DFT results

gallium orthoniobate (space group P1, No. 1), P1 ordered phase, 65% dissimilar pairs by optB88-vdW (remark: doubtful: it includes the strain energy of another functional's geometry) => E_form -2.58 eV per atom
Y2TaNbO8 (space group P2, No. 3) by GGA-PBEsol => E_form -3.34 eV per atom
H5PCl2 (space group Imm2) by RPA@r2SCAN (remark: doubtful: it includes the strain energy of another functional's geometry) => E_form -0.30 eV per atom
Cd3HgSeTe3 (space group P3m1, No. 156) by r²SCAN => E_form -0.51 eV per atom
KMn2Cl7 (space group Cmmm, No. 65) by DFT-LDA (remark: not the ground state; doubtful: it includes the strain energy of another functional's geometry) => E_form -1.37 eV per atom
Cd2PtSSe2 (space group P-3m1, No. 164) by DFT-LDA => E_form -0.37 eV per atom
MnBi2FeO6 (space group R-3) by r²SCAN => E_form -1.55 eV per atom
BiPTe3 (space group R3m, No. 160) by optB86b-vdW (remark: doubtful: it includes the strain energy of another functional's geometry) => E_form 0.01 eV per atom
Ag2CdSnSSe3 (space group Amm2, No. 38) by WC (remark: doubtful: it includes the strain energy of another functional's geometry) => E_form -0.23 eV per atom
BiZnPTe (space group R-3m, No. 166) by r2SCAN+D3(BJ) => E_form -0.16 eV per atom
In6GaBi (space group P4/mmm, No. 123) by r²SCAN => E_form 0.06 eV per atom
ordered Mg0.25Hg0.75S (space group R3m, No. 160) by GGA-PBEsol => E_form -0.48 eV per atom
Pb4BeS4Te (space group I4/m, No. 87) by r²SCAN => E_form -0.50 eV per atom
Ti2Cu3Al (space group Cmmm, No. 65) by HSE (remark: doubtful) => E_form -0.15 eV per atom
RbMgInTe2 (space group Cmme, No. 67) by r²SCAN => E_form -0.78 eV per atom
IrMgIn3 (space group Pm-3m, No. 221) by r²SCAN => E_form 0.00 eV per atom
In4Al3P6Sb (space group R3m, No. 160) by GGA-PBEsol => E_form -0.27 eV per atom
Sc2NiAg (space group P4/mmm, No. 123) by SevenNet-0 (machine-learned potential) => E_form -0.43 eV per atom
Sc3Ru4Zn (space group R-3m, No. 166) by PET-OMat-S (machine-learned potential) => E_form -0.33 eV per atom
LaY3Si4 (space group Cm, No. 8), Cm ordered phase, 44% dissimilar pairs by r2SCAN+D3(BJ) => E_form -0.87 eV per atom
GeSiC3 (space group Imm2) by GGA-PBEsol => E_form 0.47 eV per atom
Ti2Zr2O (space group P4/mmm, No. 123) by r²SCAN => E_form -1.19 eV per atom
Ba3CaRu2S9 (space group P-3m1, No. 164) by GGA-PBEsol => E_form -1.10 eV per atom
Ag6Bi2SC4O16 (space group Fd-3) by r²SCAN => E_form -0.91 eV per atom